Formula  Space group  Case  Theory  Result
Fe₂CoPd₅  No. 123  -1.5% biaxial strain in the (100) plane  EAM (force field)  strain energy 5.464 meV atom⁻¹; mean in-plane stress (negative in compression) -4.266 GPa
In₄AlGa₃P₆As₂  No. 6  -0.8% biaxial strain in the (001) plane  GFN1-xTB (tight binding)  strain energy 1.177 meV atom⁻¹; mean in-plane stress (negative in compression) -0.985 GPa
ZrS₂  No. 14  -2.4% biaxial strain in the (001) plane  MACE-MPA-0+D3(BJ) (machine-learned potential)  strain energy 10.69 meV atom⁻¹; mean in-plane stress (negative in compression) -3.624 GPa
GeBiSbTe₄  No. 3  +2.4% biaxial strain in the (001) plane  SevenNet-l3i5 (machine-learned potential)  strain energy 3.648 meV atom⁻¹; mean in-plane stress (negative in compression) 0.701 GPa
Ru₂CoNiSi₈  No. 12  +2% biaxial strain in the (001) plane  MACE-MPA-0 (machine-learned potential)  strain energy 8.972 meV atom⁻¹; mean in-plane stress (negative in compression) 5.135 GPa
InGaO3  R32  -2% biaxial strain in the (0001) plane  PBEsol  strain energy 11.17 meV atom⁻¹; mean in-plane stress (negative in compression) -7.837 GPa
Fe₅Co₄Ni  No. 65  +1.6% biaxial strain in the (001) plane  PET-OMat-S (machine-learned potential)  strain energy 1.391 meV atom⁻¹; mean in-plane stress (negative in compression) 1.245 GPa
YSc₅GaN₇  No. 8  +2.4% biaxial strain in the (001) plane, other dimensions held  PET-OMAD-S+D3(BJ) (machine-learned potential)  strain energy 18.63 meV atom⁻¹; mean in-plane stress (negative in compression) 10.61 GPa
Ga₂AlAs₃  No. 44  -2% biaxial strain in the (001) plane  GFN1-xTB (tight binding)  strain energy 5.120 meV atom⁻¹; mean in-plane stress (negative in compression) -1.825 GPa
B3 AlP  -  -1.2% biaxial strain in the (110) plane  PBE  strain energy 3.340 meV atom⁻¹; mean in-plane stress (negative in compression) -2.092 GPa
vacancy-ordered double perovskite Cs₂SnI₆  -  +2% uniaxial strain along [111], other dimensions held  WC  strain energy 1.599 meV atom⁻¹; uniaxial stress σ (positive in tension) 0.590 GPa
GeSi₇  No. 215  -3.6% biaxial strain in the (001) plane  PET-MAD-S 1.6 (machine-learned potential)  strain energy 25.45 meV atom⁻¹; mean in-plane stress (negative in compression) -5.817 GPa